DFT results

PBE run on MgVAsP (P-6m2), 2 + 2 superlattice finished: density of states N(E) averaged over approximately EF ± 0.4 eV = 0.435 states/eV per atom, spin polarization P close to the Fermi level = -13.92 %, highest spin moment of any atom = 0.848 μ_B
LDA (VWN) run on Cu2OSe (C2, no. 5) finished: density of states N(E) averaged over approximately EF ± 0.4 eV = 0.398 states/eV per atom
PBE run on PtAg2Au2 (P2/c, no. 13), 2/2 SL finished: density of states N(E) averaged over approximately EF ± 0.4 eV = 0.377 states/eV per atom
SCAN run on NbSSe (P-6m2, no. 187) (remark: doubtful) finished: density of states N(E) averaged over approximately EF ± 0.4 eV = 0.669 states/eV per atom
r2SCAN run on ordered Zr0.5Ti0.5N (C2/m, no. 12) finished: density of states N(E) averaged over approximately EF ± 0.4 eV = 0.395 states/eV per atom
PBE run on Mg2Pt2TlHgSi2 (P3m1, no. 156), 2/2 SL finished: density of states N(E) averaged over approximately EF ± 0.4 eV = 0.348 states/eV per atom
LDA run on Pd2GeSi (Pmc21) finished: density of states N(E) averaged over approximately EF ± 0.4 eV = 0.279 states/eV per atom
PBEsol run on ErThAu2 (Pmma, no. 51), 1/1 SL finished: density of states N(E) averaged over approximately EF ± 0.4 eV = 1.968 states/eV per atom, spin polarization P close to the Fermi level = -56.89 %, highest spin moment of any atom = 2.496 μ_B
TPSS run on LiAg3 (I4/mmm) finished: density of states N(E) averaged over approximately EF ± 0.4 eV = 0.283 states/eV per atom
rSCAN run on LaYGe4 (P6/mmm), 1 + 1 superlattice finished: density of states N(E) averaged over approximately EF ± 0.4 eV = 0.474 states/eV per atom
SCAN run on ThBi3 (Pm-3m, no. 221) finished: density of states N(E) averaged over approximately EF ± 0.4 eV = 0.489 states/eV per atom
PBE run on TaNbCTe (Imm2, no. 44) (remark: doubtful: the average over energy may be far from the value at the Fermi level itself, and can even change the other way) finished: density of states N(E) averaged over approximately EF ± 0.4 eV = 0.401 states/eV per atom
LAK run on VNbCN (Pm, no. 6) finished: density of states N(E) averaged over approximately EF ± 0.4 eV = 0.600 states/eV per atom
LDA run on MnNiSeTe (P3m1, no. 156) finished: density of states N(E) averaged over approximately EF ± 0.4 eV = 0.587 states/eV per atom, spin polarization P close to the Fermi level = 7.74 %, highest spin moment of any atom = 3.761 μ_B
PBE run on MnFeCoNi (Pmmn, no. 59), 1/1 SL finished: density of states N(E) averaged over approximately EF ± 0.4 eV = 1.189 states/eV per atom, spin polarization P close to the Fermi level = -18.53 %, highest spin moment of any atom = 2.821 μ_B
PW91 run on Ga4N2PAs (Pm, no. 6) finished: density of states N(E) averaged over approximately EF ± 0.4 eV = 0.107 states/eV per atom
LDA+SOC run on ordered W0.5Mo0.5PSb0.5As0.5 (Cm, no. 8), 1/1 SL finished: density of states N(E) averaged over approximately EF ± 0.4 eV = 0.427 states/eV per atom
revPBE run on HfGeSi (F222) finished: density of states N(E) averaged over approximately EF ± 0.4 eV = 0.332 states/eV per atom
PBEsol run on HfTiPdZn (P4mm, no. 99), 3/3 SL finished: density of states N(E) averaged over approximately EF ± 0.4 eV = 0.944 states/eV per atom
vdW-DF-cx run on ordered Zr0.5Ti0.5Si (Pmn21, no. 31) finished: density of states N(E) averaged over approximately EF ± 0.4 eV = 0.371 states/eV per atom
revTPSS run on TaVC2 (Imm2) finished: density of states N(E) averaged over approximately EF ± 0.4 eV = 0.816 states/eV per atom
PBEsol run on Mn2Cd2AsPI2 (P3m1, no. 156), 1/1 SL finished: density of states N(E) averaged over approximately EF ± 0.4 eV = 0.403 states/eV per atom, spin polarization P close to the Fermi level = -8.63 %, highest spin moment of any atom = 4.122 μ_B
rev-vdW-DF2 run on Ti2MoWSe8 (P-6m2), 1 + 1 superlattice finished: density of states N(E) averaged over approximately EF ± 0.4 eV = 0.336 states/eV per atom
LDA run on LiMg (P-6m2, no. 187), 3/3 SL finished: density of states N(E) averaged over approximately EF ± 0.4 eV = 0.426 states/eV per atom
PBEsol run on TaVC (P3m1, no. 156) finished: density of states N(E) averaged over approximately EF ± 0.4 eV = 0.512 states/eV per atom
PBE run on cesium hexabromotungstate(IV) (Cs2WBr6) (Fm-3m, no. 225) (remark: doubtful) finished: density of states N(E) averaged over approximately EF ± 0.4 eV = 0.811 states/eV per atom
PBEsol run on Cu2OS (P-4m2) finished: density of states N(E) averaged over approximately EF ± 0.4 eV = 0.440 states/eV per atom
PBE run on Mg2ZnAs2 (P-4m2, no. 115) finished: density of states N(E) averaged over approximately EF ± 0.4 eV = 0.142 states/eV per atom
PBEsol run on rutile VO2 (P42/mnm) finished: density of states N(E) averaged over approximately EF ± 0.4 eV = 0.537 states/eV per atom, spin polarization P close to the Fermi level = 71.38 %, highest spin moment of any atom = 1.015 μ_B
PBEsol run on CoNiCu2 (P2/m, no. 10), 1/1 SL finished: density of states N(E) averaged over approximately EF ± 0.4 eV = 0.839 states/eV per atom, spin polarization P close to the Fermi level = -57.23 %, highest spin moment of any atom = 1.787 μ_B
vdW-DF run on face-centered cubic palladium (remark: doubtful) finished: density of states N(E) averaged over approximately EF ± 0.4 eV = 1.722 states/eV per atom
r2SCAN run on Fe2CoAg (Pmmm, no. 47) finished: density of states N(E) averaged over approximately EF ± 0.4 eV = 0.634 states/eV per atom, spin polarization P close to the Fermi level = -57.55 %, highest spin moment of any atom = 2.973 μ_B